formula, space group, system, method, remark, result
hydroxylated alpha-Al2O3 (0001) carrying 15.3 × 10¹⁴ bridging OH/cm², -, "band of the umbrella of CH3 bonded to Al (2 modes per cell) at the reacting site after the step O-SiMe3* + AlMe3 → O-AlMe2* + SiMe4 (earlier: SiMe3(NMe2) binds at O-H and loses NMe2 as HNMe2), 1.4 nm² cell", r2SCAN+rVV10, not checked against measurements; the product may have lower forms, out-of-plane IR intensity per cell 36 km/mol
(101)-oriented alpha-cristobalite SiO2 with 4.9 Q3 Si-OH surface sites per nm², -, "band of the bend of OH bonded to Si (mixed with the Si-O stretch of OH bonded to Si; motion of the slab's own bonds; one mode per cell) at the reacting site before the step O-MoCl3(OH)* + H2O → O-MoCl2(OH)2* + HCl (earlier: MoCl5 binds at O-H and loses Cl as HCl, then H2O replaces the grafted group's Cl with OH, releasing HCl), 1.6 nm² cell", PBEsol, such values missed their lab check in r2SCAN+rVV10, harmonic frequency 988 cm^-1
interstitial O in amorphous In-Ga-Zn oxide (In:Ga:Zn = 1:1:2), -, "at a site where it rests at charge 0 as a peroxide ion, with O bonded to Ga at 1.89 Å, Ga at 1.97 Å, and O bonded to Zn at 2.10 Å, In at 2.14 Å", DD-PBE0, "a learned potential made the glass; not checked against measurements, and a related check on crystals missed; one site in one model; includes a lasting rearrangement of the glass", trap depth Ec − Et (2-/0) 1.67 eV
"freestanding (101)-oriented Hf0.5Zr0.5O2 thin film 8 cation layers thick, cut from the ferroelectric orthorhombic Pca2_1 phase", -, "polar axis c, Hf and Zr in alternate planes, with 1 HCl taken up on each face per 37 Å² cell", r2SCAN+rVV10, not checked against measurements; it may have no barrier to the lower form; only metastable, "cation-plane spacing d(1–2), numbered inwards from the face at the positive end of the polarisation 1.511 Å; cation-plane spacing d(2–3), numbered inwards from the face at the positive end of the polarisation 1.937 Å; cation-plane spacing d(3–4), numbered inwards from the face at the positive end of the polarisation 1.787 Å; cation-plane spacing d(4–5), numbered inwards from the face at the positive end of the polarisation 1.864 Å; cation-plane spacing d(5–6), numbered inwards from the face at the positive end of the polarisation 1.820 Å; cation-plane spacing d(6–7), numbered inwards from the face at the positive end of the polarisation 1.895 Å"
SiH2OCH3 adsorbed on the Si-terminated HfSi(210) surface (b < c < a), -, -, optB88-vdW//rev-vdW-DF2, the same calculation in rev-vdW-DF2 missed its lab check, formation energy w.r.t. CH4(g) + H2O(g) + SiH4(g) + H2(g) -1.05 eV
amorphous In-Ga-Zn oxide (In:Ga:Zn = 1:3:6), -, "O atom (bonded to 2 Ga and 1 Zn; 3.64 Å from the defect) at interstitial H (charge +1; as a hydroxyl; nearest metals Ga at 2.2 Å, Zn at 2.3 Å, Zn at 2.3 Å, Zn at 2.7 Å and Zn at 2.8 Å)", LAK on r2SCAN geometries, such values missed their lab check; a learned potential made the glass; includes a lasting rearrangement of the glass, ¹⁷O C_Q 4.56 MHz
C on Si's site near the interface of SiO2 on 4H-SiC(11-20), -, "2.3 Å into the 4H-SiC from interface 1, at a site bonded to 4 C", HSE06, one site in one model; shallow levels aren't counted, lowest-energy charge state throughout the 4H-SiC gap 0.00 e
wurtzite gallium mononitride, -, "nearest-neighbor Ca_{Ga}–Cd_{Ga} pair, charge +1, spin 3/2, about C1 symmetry, nucleus: Ga with 4 N at 1.91 to 1.94 Å, 5.45 Å from the atom with the most spin", PBEsol on HSE06 geometries, a state with opposed spins is lower; the ground state is unsure, nuclear quadrupole coupling constant (NQCC) of gallium-69 7.57 MHz; spin-up minus spin-down electron count in the atom's Voronoi cell 0.000 electrons
Be atom dissolved interstitially in amorphous Cu50Ta50, -, "relaxed from the largest voids, mean over sites", PBEsol on r2SCAN geometries, not checked against measurements; a learned potential made the glass, "solution energy referenced to bulk Be -0.14 eV; solution energy at the saddle point of the lowest-barrier hop, relative to bulk Be 0.56 eV"
BN, F-43m, "Be on B's site next to a vacancy of N, charge +2", r2SCAN, -, q_Bader(N) averaged over 3 atoms 1.9 Å from the defect center -2.26 e; q_Bader(B) averaged over 3 atoms 2.4 Å from the defect center 2.18 e; q_Bader(N) averaged over 3 atoms 2.7 Å from the defect center -2.19 e; q_Bader(B) averaged over 3 atoms 3.1 Å from the defect center 2.19 e; q_Bader(N) averaged over 3 atoms 3.3 Å from the defect center -2.19 e
gas-phase dissociation Cu(MeCp)2⁺ → Cu(MeCp) + MeCp⁺, -, -, ωB97M-V//ωB97X-D3(BJ), not checked against measurements; a ground state's spin is unsure, ΔE_diss(0 K) 3.39 eV
m-hafnium(IV) oxide, -, "nearest-neighbor Ca_{Hf}–H_{i} pair, charge 0, spin 1/2, about C1 symmetry, nucleus: Hf with 7 O at 2.04 to 2.24 Å, 3.45 Å from the atom with the most spin, mean of 2 alike", DD-PBE0 on HSE06 geometries, this charge is never the stable one; the isotropic part lacks core polarization, isotropic hyperfine coupling constant of ¹⁷⁷Hf -7.85 MHz; dipolar ¹⁷⁷Hf hyperfine coupling constant T (A∥ = a_iso + 2T) 0.41 MHz
"TiO2-terminated (001) surface of tetragonal SrTiO3, bare before adsorbing 2.5 HBr per nm²", -, 1.21 nm² cell, r2SCAN+rVV10, "a rebuilt layer, which a real surface needn't reach", highest occupied state of the slab's upper half relative to the vacuum level -7.14 eV; conduction band minimum of the slab's upper half relative to vacuum -4.88 eV
Si2N2O, Cmc21, "Cr migration by the interstitial mechanism, path: the lowest for long-range travel along one line, charge +1", PBEsol, not checked against measurements, migration barrier Em 0.33 eV; migration volume (positive if pressure raises the barrier) 7.1 Å3
TiN(111) with a full layer of O where the next N would be and H on 1/3 of those O, -, "band of the antisymmetric Si-C stretch of CH3 bonded to Si (mixed with the rock of CH3 bonded to Si; 2 modes per cell) at the reacting site after the step O-H* + SiMe3(NMe2) → O-SiMe3* + HNMe2, 0.9 nm² cell", r2SCAN+rVV10, such values missed their lab check in r2SCAN+rVV10; an idealized termination; the product may have lower forms, intensity-weighted mean harmonic frequency 688 cm^-1; harmonic frequency with H replaced by D 557 cm^-1
Mo substituting for Ni at the (011) twin boundary in MnP-type NiSi, -, 3.01 solute atoms per nm², r2SCAN, -, shortest Mo-Si contact 2.34 Å; shortest Mo-Ni contact 2.65 Å; net Bader charge of the Mo solute atom 0.20 e; expansion normal to the boundary relative to the clean boundary 0.13 Å